Simulation summary

When ZnF3 in R-3c, no. 167 (absolute temperature 300 K) is calculated with r2SCAN (remark: metallic, and in good metals electrons carry most of the heat; the lattice part leaves out scattering by electrons, so may be too high), the lattice thermal conductivity is 5.4 W/(m K), the isotope-pure lattice thermal conductivity (LTC) is 5.4 W/(m K), the phonon thermal conductivity κph in grains of size 100 nm is 4.4 W/(m K), the phonon thermal diffusivity is 1.8 mm²/s, the constant-volume heat capacity is 3.03 MJ/(m³ K) and the anharmonic phonon linewidth as a percentage of phonon frequency (weighted by heat capacity) is 4.9. When Mg2OsH6 in Fm-3m, no. 225 is calculated with r2SCAN (remark: has imaginary modes; without LO-TO splitting), the top zone-centre optical mode is 2151 1/cm. When Au2(SeO3)2(SeO4) in Cmc2_1, no. 36 is calculated with r2SCAN, the powder d_eff is 2.72 pm/V, the max. d_SHG (all polarizations parallel) is 3.44 pm/V and the Miller coefficient is 0.072 pm/V. We ran r2SCAN on BaMnPF in P4/nmm (at 300 K) and found that its cubic anharmonicity of the forces at classical thermal amplitudes as a percentage of the harmonic term is 20, its Γ_4ph as a percentage of Γ_total for heat-carrying phonons is 6 and its coherences' conductivity κC as a percentage of total lattice thermal conductivity is 1. When LuNiGe2 in Cmcm, no. 63 is calculated with r2SCAN, the Eliashberg coupling constant λ is 0.51, the relative contribution of the three lowest phonon branches to λ is 27 %, the superconducting critical temperature Tc is 0.89 K, the anisotropic Tc is 1.1 K, the superconducting transition temperature from the McMillan formula is 1.0 K and the Tc^AD is 1.1 K. We ran r2SCAN on rutile SnO2 in P4_2/mnm, no. 136 (absolute temperature 300 K) and found that its single-grain lattice thermal conductivity κl (a axis, 100 nm grain) is 20 W/(m K), its single-grain lattice thermal conductivity κl (b axis, 100 nm grain) is 20 W/(m K) and its phonon thermal conductivity in the c direction inside one 100 nm grain is 31 W/(m K). When electrons in BiScTeO6 in P-31c is calculated with r²SCAN + spin-orbit coupling, the thermoelectric power (TEP) at 900 K with doping of 1e+18 per cubic centimetre is -657 μV/K, the thermoelectric power (TEP) at 900 K with doping of 1e+19 per cubic centimetre is -460 μV/K, the thermoelectric power (TEP) at 900 K with doping of 1e+20 per cubic centimetre is -276 μV/K and the thermoelectric power (TEP) at 900 K with doping of 1e+21 per cubic centimetre is -124 μV/K. We ran r2SCAN on Pr2SnS5 in Pbam, no. 55 (absolute temperature 600 K) and found that its lattice thermal conductivity is 1.1 W/(m K), its isotope-pure lattice thermal conductivity (LTC) is 1.1 W/(m K), its phonon thermal conductivity κph in grains of size 100 nm is 1.0 W/(m K), its phonon thermal diffusivity is 0.60 mm²/s, its constant-volume heat capacity is 1.81 MJ/(m³ K) and its anharmonic phonon linewidth as a percentage of phonon frequency (weighted by heat capacity) is 6.0. When BaDyCuTe3 in Cmcm, no. 63 is calculated with r²SCAN+rVV10, the isochoric specific heat capacity (298 K) is 0.196 J/g·K. When holes in MgO2 in Pa-3 is calculated with PBEsol on HSE06 bands (remark: The power factor isn't converged with the carriers' mesh of wavevectors; At their thermal speed the carriers would travel less than 0.5 nm between collisions, so transport in bands, which the calculation assumes, doesn't hold), the drift mobility at room temperature is 3.4 cm² V⁻¹ s⁻¹, the weighted mobility (T = 300 K) is 88 cm² V⁻¹ s⁻¹, the carrier diffusion coefficient at room temperature is 0.088 cm²/s, the transport relaxation time τ at room temperature is 7.9 fs, the percent of resistivity from LA and TA phonons (rounded to the nearest 5%) is 10 and the conductivity effective mass at room temperature is 4.0 m_e. When KSn2(AsO4)3 in R-3c, no. 167 is calculated with r2SCAN (remark: has imaginary modes), the high-frequency relative permittivity is 2.92, the index of refraction (n) is 1.71, the birefringence δ is 0.011, the below-bandgap Fresnel reflectance is 0.069, the high-frequency polarizability α∞ is 25.7 Å³ per formula unit and the largest ωLO among the polar modes is 1013 1/cm. We ran r2SCAN on K3NpO4 in P2/c, no. 13 and found that its square root of the a-axis mean-square displacement of O at 298 K is 0.104 angstrom, its b-axis RMS displacement of O at 298 K is 0.102 angstrom and its u_rms of O along c at 298 K is 0.105 angstrom. When CrVMo2O6 in R3, no. 146 (absolute temperature 300 K) is calculated with r²SCAN+U, the cubic anharmonicity of the forces at classical thermal amplitudes as a percentage of the harmonic term is 15, the Γ_4ph as a percentage of Γ_total for heat-carrying phonons is 2 and the coherences' conductivity κC as a percentage of total lattice thermal conductivity is 1. We ran r2SCAN on Cu2TiS3 in C2/m and found that its one-dimensional rms displacement of Cu atoms at 0 K is 0.052 angstrom, its one-dimensional rms displacement of Ti atoms at 0 K is 0.045 angstrom and its one-dimensional rms displacement of S atoms at 0 K is 0.049 angstrom. We ran r²SCAN + spin-orbit coupling on holes in K4BeAs2 in R-3m (remark: The undoped crystal's own electrons and holes change the coefficient by 10 μV/K or more up to 10¹⁸ per cm³ at 900 K, and the second set's often at heavier doping and lower temperature too. Those values hang on the gap, and on giving electrons and holes the same relaxation time. r2SCAN usually makes a gap too narrow. HSE06 gives these bands a gap of 1.55 eV; The holes are so heavy that they may hop rather than move in bands, which the calculation assumes) and found that its thermoelectric power (TEP) at 600 K with doping of 1e+18 per cubic centimetre is 811 μV/K, its thermoelectric power (TEP) at 600 K with doping of 1e+19 per cubic centimetre is 613 μV/K, its thermoelectric power (TEP) at 600 K with doping of 1e+20 per cubic centimetre is 414 μV/K and its thermoelectric power (TEP) at 600 K with doping of 1e+21 per cubic centimetre is 212 μV/K. We ran r²SCAN+rVV10 on BiIn2GaS6 in P2_1/m, no. 11 (remark: without LO-TO splitting) and found that its top zone-centre optical mode is 400 1/cm.